Relaxed structures from a DFT study of CH3CH(CH3)NCC adsorbed on Co/Si-terminated CoSi2(110)

They can include metastable forms and reference structures, such as a clean host or a free molecule. Learned potentials proposed many of the starting structures, and made any amorphous part.

A slab (C5Co30H7NSi60), relaxed in rev-vdW-DF2 with the first 54 atoms held:
103
Lattice="11.3475 0 0 -3.7825 10.6985 0 0 0 25" pbc="T T F"
Co 0 0 6
Si 6.935 0.446 6
Si 9.456 1.337 6
Co 5.043 1.783 6
Si 0.63 2.229 6
Si 3.152 3.12 6
Co -1.261 3.566 6
Si 5.674 4.012 6
Si 8.195 4.904 6
Co 3.783 5.349 6
Si -0.63 5.795 6
Si 1.891 6.687 6
Co -2.522 7.132 6
Si 4.413 7.578 6
Si 6.935 8.47 6
Co 2.522 8.915 6
Si -1.891 9.361 6
Si 0.63 10.253 6
Si 1.261 0.446 7.891
Co 8.195 0.892 7.891
Si 3.783 1.337 7.891
Si 6.304 2.229 7.891
Co 1.891 2.675 7.891
Si 8.826 3.12 7.891
Si 0 4.012 7.891
Co 6.935 4.458 7.891
Si 2.522 4.904 7.891
Si 5.043 5.795 7.891
Co 0.63 6.241 7.891
Si 7.565 6.687 7.891
Si -1.261 7.578 7.891
Co 5.674 8.024 7.891
Si 1.261 8.47 7.891
Si 3.782 9.361 7.891
Co -0.63 9.807 7.891
Si 6.304 10.253 7.891
Co 0 0 9.783
Si 6.935 0.446 9.783
Si 9.456 1.337 9.783
Co 5.043 1.783 9.783
Si 0.63 2.229 9.783
Si 3.152 3.12 9.783
Co -1.261 3.566 9.783
Si 5.674 4.012 9.783
Si 8.195 4.904 9.783
Co 3.783 5.349 9.783
Si -0.63 5.795 9.783
Si 1.891 6.687 9.783
Co -2.522 7.132 9.783
Si 4.413 7.578 9.783
Si 6.935 8.47 9.783
Co 2.522 8.915 9.783
Si -1.891 9.361 9.783
Si 0.63 10.253 9.783
Co 8.231 0.902 11.618
Co 6.882 4.49 11.625
Co 5.677 8.016 11.624
Si 1.266 0.438 11.681
Si 3.811 1.287 11.661
Si 6.338 2.244 11.651
Co 1.936 2.675 11.735
Si 8.789 3.156 11.669
Si -0.028 3.996 11.688
Si 2.528 4.913 11.702
Co 0.616 6.22 11.675
Si 7.579 6.692 11.698
Si -1.28 7.571 11.665
Si 1.29 8.481 11.682
Si 3.796 9.369 11.688
Co -0.628 9.776 11.674
Si 6.32 10.252 11.692
Si 4.986 5.802 11.753
Si 3.375 3.099 13.448
Co 11.329 0.013 13.55
Si 7.035 0.462 13.537
Co 5.151 1.768 13.495
Si 1.891 6.792 13.474
Si 4.484 7.599 13.549
Si 6.957 8.449 13.526
Si -1.945 9.358 13.54
Si 0.693 10.281 13.491
Si 9.457 1.422 13.552
Si 0.581 2.244 13.575
Co 9.98 3.661 13.586
Si 5.719 4.056 13.618
Si 8.057 4.922 13.598
Co -2.48 7.104 13.561
Co 2.572 8.944 13.58
Co 3.679 5.42 13.672
Si -0.51 5.981 13.741
C 0.136 4.414 14.543
C 1.232 3.663 14.711
N 2.629 3.926 14.884
H 4.269 3.83 16.159
H 3.09 1.629 16.281
C 3.172 3.807 16.28
H 3.072 5.948 16.65
C 2.767 2.476 16.907
H 1.676 2.417 17.037
C 2.729 5.007 17.107
H 1.631 5.039 17.188
H 3.239 2.375 17.895
H 3.148 4.939 18.121

A slab (C5Co30H7NSi60), relaxed in rev-vdW-DF2 with the first 54 atoms held:
103
Lattice="11.3475 0 0 -3.7825 10.6985 0 0 0 25" pbc="T T F"
Co 0 0 6
Si 6.935 0.446 6
Si 9.456 1.337 6
Co 5.043 1.783 6
Si 0.63 2.229 6
Si 3.152 3.12 6
Co -1.261 3.566 6
Si 5.674 4.012 6
Si 8.195 4.904 6
Co 3.783 5.349 6
Si -0.63 5.795 6
Si 1.891 6.687 6
Co -2.522 7.132 6
Si 4.413 7.578 6
Si 6.935 8.47 6
Co 2.522 8.915 6
Si -1.891 9.361 6
Si 0.63 10.253 6
Si 1.261 0.446 7.891
Co 8.195 0.892 7.891
Si 3.783 1.337 7.891
Si 6.304 2.229 7.891
Co 1.891 2.675 7.891
Si 8.826 3.12 7.891
Si 0 4.012 7.891
Co 6.935 4.458 7.891
Si 2.522 4.904 7.891
Si 5.043 5.795 7.891
Co 0.63 6.241 7.891
Si 7.565 6.687 7.891
Si -1.261 7.578 7.891
Co 5.674 8.024 7.891
Si 1.261 8.47 7.891
Si 3.782 9.361 7.891
Co -0.63 9.807 7.891
Si 6.304 10.253 7.891
Co 0 0 9.783
Si 6.935 0.446 9.783
Si 9.456 1.337 9.783
Co 5.043 1.783 9.783
Si 0.63 2.229 9.783
Si 3.152 3.12 9.783
Co -1.261 3.566 9.783
Si 5.674 4.012 9.783
Si 8.195 4.904 9.783
Co 3.783 5.349 9.783
Si -0.63 5.795 9.783
Si 1.891 6.687 9.783
Co -2.522 7.132 9.783
Si 4.413 7.578 9.783
Si 6.935 8.47 9.783
Co 2.522 8.915 9.783
Si -1.891 9.361 9.783
Si 0.63 10.253 9.783
Si 6.411 2.244 11.479
Co 8.212 0.892 11.64
Co 0.627 6.229 11.621
Si 1.229 0.472 11.713
Si 3.859 1.393 11.69
Co 1.919 2.689 11.667
Si 8.868 3.127 11.706
Si 0.012 3.996 11.711
Co 6.92 4.438 11.658
Si 2.526 4.925 11.733
Si 5.039 5.812 11.687
Si 7.535 6.675 11.656
Si -1.249 7.551 11.655
Co 5.654 8.055 11.675
Si 1.238 8.457 11.663
Si 3.734 9.395 11.695
Si 6.326 10.269 11.718
Co -0.626 9.844 11.799
Co 5.435 2.029 13.375
Si 3.403 3.175 13.502
Si -0.638 5.772 13.521
Co 8.787 7.053 13.499
Si 4.277 7.683 13.495
Si 6.932 8.442 13.544
Co 2.381 9.011 13.545
Si -1.975 9.198 13.472
Si 9.439 1.296 13.556
Si 0.656 2.219 13.604
Co -1.244 3.529 13.581
Si 8.205 4.842 13.551
Co 3.789 5.47 13.566
Si 1.846 6.736 13.555
Co 7.533 10.696 13.644
Si 7.019 0.427 13.653
Si 5.714 4.261 13.717
Si 0.553 10.692 13.726
C 2.341 1.972 14.466
C 2.732 0.669 14.653
N -2.096 10.355 14.836
H -3.046 9.051 16.143
C -2.356 9.906 16.247
H -0.584 8.635 16.301
H -0.206 0.609 16.572
C -1.066 9.42 16.905
C 0.742 0.31 17.045
H -0.353 10.248 17.037
H 1.387 1.198 17.123
H -1.294 9 17.895
H -3.259 10.649 18.06

A slab (C5Co30H7NSi60), relaxed in rev-vdW-DF2 with the first 54 atoms held:
103
Lattice="11.3475 0 0 -3.7825 10.6985 0 0 0 25" pbc="T T F"
Co 0 0 6
Si 6.935 0.446 6
Si 9.456 1.337 6
Co 5.043 1.783 6
Si 0.63 2.229 6
Si 3.152 3.12 6
Co -1.261 3.566 6
Si 5.674 4.012 6
Si 8.195 4.904 6
Co 3.783 5.349 6
Si -0.63 5.795 6
Si 1.891 6.687 6
Co -2.522 7.132 6
Si 4.413 7.578 6
Si 6.935 8.47 6
Co 2.522 8.915 6
Si -1.891 9.361 6
Si 0.63 10.253 6
Si 1.261 0.446 7.891
Co 8.195 0.892 7.891
Si 3.783 1.337 7.891
Si 6.304 2.229 7.891
Co 1.891 2.675 7.891
Si 8.826 3.12 7.891
Si 0 4.012 7.891
Co 6.935 4.458 7.891
Si 2.522 4.904 7.891
Si 5.043 5.795 7.891
Co 0.63 6.241 7.891
Si 7.565 6.687 7.891
Si -1.261 7.578 7.891
Co 5.674 8.024 7.891
Si 1.261 8.47 7.891
Si 3.782 9.361 7.891
Co -0.63 9.807 7.891
Si 6.304 10.253 7.891
Co 0 0 9.783
Si 6.935 0.446 9.783
Si 9.456 1.337 9.783
Co 5.043 1.783 9.783
Si 0.63 2.229 9.783
Si 3.152 3.12 9.783
Co -1.261 3.566 9.783
Si 5.674 4.012 9.783
Si 8.195 4.904 9.783
Co 3.783 5.349 9.783
Si -0.63 5.795 9.783
Si 1.891 6.687 9.783
Co -2.522 7.132 9.783
Si 4.413 7.578 9.783
Si 6.935 8.47 9.783
Co 2.522 8.915 9.783
Si -1.891 9.361 9.783
Si 0.63 10.253 9.783
Co 8.18 0.901 11.611
Co 6.945 4.459 11.626
Co 5.703 8.003 11.646
Si 1.233 0.47 11.652
Si 3.787 1.351 11.667
Si 6.293 2.222 11.696
Co 1.884 2.68 11.687
Si 8.831 3.118 11.694
Si -0.014 4.006 11.671
Si 2.545 4.883 11.663
Si 5.049 5.783 11.684
Co 0.659 6.276 11.732
Si 7.608 6.684 11.734
Si -1.272 7.585 11.668
Si 1.293 8.505 11.721
Si 3.804 9.348 11.687
Co -0.653 9.836 11.682
Si 6.278 10.243 11.661
Si 6.975 0.395 13.527
Si 9.408 1.308 13.537
Si 0.544 2.186 13.49
Si 3.223 3.113 13.522
Si 5.687 3.981 13.528
Si 8.143 4.878 13.543
Co 3.795 5.333 13.544
Si -0.629 5.707 13.486
Si -2.002 9.406 13.493
Co 7.506 10.673 13.503
Co 5.048 1.719 13.558
Co 10.061 3.561 13.576
Si 1.925 6.574 13.61
Si 4.501 7.541 13.573
Si 6.936 8.398 13.594
Co 2.636 8.891 13.617
Si 0.605 10.199 13.611
Co -2.393 7.071 13.698
C -0.994 8.142 14.512
C 0.278 8.574 14.686
N 1.485 7.809 14.908
H 2.909 7.096 16.241
C 1.934 7.607 16.327
H 2.857 9.572 16.49
H 0.857 5.727 16.552
C 2.13 8.946 17.029
C 0.95 6.699 17.059
H -0.047 7.162 17.108
H 1.179 9.496 17.098
H 2.504 8.777 18.048
H 1.3 6.521 18.086

A slab (C5Co30H7NSi60), relaxed in rev-vdW-DF2 with the first 54 atoms held:
103
Lattice="11.3475 0 0 -3.7825 10.6985 0 0 0 25" pbc="T T F"
Co 0 0 6
Si 6.935 0.446 6
Si 9.456 1.337 6
Co 5.043 1.783 6
Si 0.63 2.229 6
Si 3.152 3.12 6
Co -1.261 3.566 6
Si 5.674 4.012 6
Si 8.195 4.904 6
Co 3.783 5.349 6
Si -0.63 5.795 6
Si 1.891 6.687 6
Co -2.522 7.132 6
Si 4.413 7.578 6
Si 6.935 8.47 6
Co 2.522 8.915 6
Si -1.891 9.361 6
Si 0.63 10.253 6
Si 1.261 0.446 7.891
Co 8.195 0.892 7.891
Si 3.783 1.337 7.891
Si 6.304 2.229 7.891
Co 1.891 2.675 7.891
Si 8.826 3.12 7.891
Si 0 4.012 7.891
Co 6.935 4.458 7.891
Si 2.522 4.904 7.891
Si 5.043 5.795 7.891
Co 0.63 6.241 7.891
Si 7.565 6.687 7.891
Si -1.261 7.578 7.891
Co 5.674 8.024 7.891
Si 1.261 8.47 7.891
Si 3.782 9.361 7.891
Co -0.63 9.807 7.891
Si 6.304 10.253 7.891
Co 0 0 9.783
Si 6.935 0.446 9.783
Si 9.456 1.337 9.783
Co 5.043 1.783 9.783
Si 0.63 2.229 9.783
Si 3.152 3.12 9.783
Co -1.261 3.566 9.783
Si 5.674 4.012 9.783
Si 8.195 4.904 9.783
Co 3.783 5.349 9.783
Si -0.63 5.795 9.783
Si 1.891 6.687 9.783
Co -2.522 7.132 9.783
Si 4.413 7.578 9.783
Si 6.935 8.47 9.783
Co 2.522 8.915 9.783
Si -1.891 9.361 9.783
Si 0.63 10.253 9.783
Co 8.179 0.878 11.613
Co 6.909 4.481 11.622
Co 5.737 8.015 11.618
Si 1.271 0.453 11.661
Si 3.787 1.386 11.669
Si 6.313 2.245 11.669
Co 1.887 2.695 11.69
Si 8.798 3.115 11.677
Si -0.03 3.975 11.661
Si 2.517 4.923 11.673
Si 5.004 5.821 11.706
Co 0.611 6.234 11.662
Si 7.611 6.677 11.724
Si -1.275 7.593 11.672
Si 1.314 8.451 11.728
Si 3.816 9.331 11.689
Si 6.313 10.248 11.683
Co -0.584 9.82 11.756
Si -0.669 5.64 13.437
Si 9.436 1.267 13.53
Co 5.084 1.855 13.528
Si 0.552 2.175 13.489
Si 3.219 3.208 13.523
Si 5.613 4.124 13.539
Si 0.727 10.38 13.539
Co -3.763 10.651 13.531
Si 6.977 0.458 13.556
Co 10.025 3.512 13.558
Si 8.106 4.86 13.556
Co 3.654 5.502 13.582
Si 4.569 7.65 13.568
Si 6.977 8.389 13.573
Co 2.661 8.868 13.62
Si -1.878 9.382 13.637
Si 1.607 6.679 13.741
Co -2.411 7.027 13.652
C -0.963 7.938 14.491
C 0.381 7.932 14.695
N 1.116 9.169 14.88
H 1.967 10.555 16.169
C 1.376 9.63 16.285
H 3.283 0.029 16.448
H 3.152 8.391 16.516
C 2.204 8.595 17.038
C 0.067 9.959 16.997
H 1.65 7.649 17.138
H -0.565 9.064 17.096
H 2.435 8.967 18.046
H 0.283 10.342 18.005

A slab (C5Co30H7NSi60), relaxed in rev-vdW-DF2 with the first 54 atoms held:
103
Lattice="11.3475 0 0 -3.7825 10.6985 0 0 0 25" pbc="T T F"
Co 0 0 6
Si 6.935 0.446 6
Si 9.456 1.337 6
Co 5.043 1.783 6
Si 0.63 2.229 6
Si 3.152 3.12 6
Co -1.261 3.566 6
Si 5.674 4.012 6
Si 8.195 4.904 6
Co 3.783 5.349 6
Si -0.63 5.795 6
Si 1.891 6.687 6
Co -2.522 7.132 6
Si 4.413 7.578 6
Si 6.935 8.47 6
Co 2.522 8.915 6
Si -1.891 9.361 6
Si 0.63 10.253 6
Si 1.261 0.446 7.891
Co 8.195 0.892 7.891
Si 3.783 1.337 7.891
Si 6.304 2.229 7.891
Co 1.891 2.675 7.891
Si 8.826 3.12 7.891
Si 0 4.012 7.891
Co 6.935 4.458 7.891
Si 2.522 4.904 7.891
Si 5.043 5.795 7.891
Co 0.63 6.241 7.891
Si 7.565 6.687 7.891
Si -1.261 7.578 7.891
Co 5.674 8.024 7.891
Si 1.261 8.47 7.891
Si 3.782 9.361 7.891
Co -0.63 9.807 7.891
Si 6.304 10.253 7.891
Co 0 0 9.783
Si 6.935 0.446 9.783
Si 9.456 1.337 9.783
Co 5.043 1.783 9.783
Si 0.63 2.229 9.783
Si 3.152 3.12 9.783
Co -1.261 3.566 9.783
Si 5.674 4.012 9.783
Si 8.195 4.904 9.783
Co 3.783 5.349 9.783
Si -0.63 5.795 9.783
Si 1.891 6.687 9.783
Co -2.522 7.132 9.783
Si 4.413 7.578 9.783
Si 6.935 8.47 9.783
Co 2.522 8.915 9.783
Si -1.891 9.361 9.783
Si 0.63 10.253 9.783
Co 8.23 0.921 11.624
Co 6.891 4.48 11.613
Co 0.635 6.221 11.627
Co 5.679 8.018 11.625
Si 1.274 0.421 11.662
Si 3.802 1.294 11.655
Si 6.335 2.243 11.65
Si 8.821 3.173 11.716
Si -0.028 4.027 11.675
Si 2.539 4.931 11.725
Si 4.996 5.803 11.742
Si 7.58 6.689 11.699
Si -1.277 7.56 11.685
Si 1.298 8.467 11.7
Si 3.796 9.378 11.686
Co -0.623 9.778 11.671
Si 6.307 10.25 11.684
Co 1.901 2.684 11.786
Si 3.364 3.109 13.447
Co 11.323 0.005 13.534
Co 5.135 1.778 13.492
Si 0.497 2.195 13.5
Si 1.815 6.766 13.541
Si 4.484 7.597 13.543
Si 6.933 8.449 13.537
Si -1.954 9.349 13.515
Si 0.711 10.288 13.484
Si 7.022 0.448 13.555
Si 9.422 1.388 13.578
Co -1.296 3.745 13.64
Si 5.729 4.052 13.597
Si 8.061 4.904 13.559
Si -0.544 5.943 13.584
Co -2.51 7.099 13.583
Co 2.576 8.925 13.575
Co 3.726 5.432 13.672
C 0.279 3.776 14.688
C 1.473 3.969 15.065
N 2.802 3.999 15.051
H 4.573 3.624 16.074
H 3.128 1.614 16.343
C 3.518 3.753 16.363
H 3.769 5.88 16.725
C 3.008 2.477 17.017
C 3.377 4.989 17.239
H 1.944 2.567 17.286
H 2.32 5.168 17.492
H 3.58 2.279 17.934
H 3.938 4.851 18.173
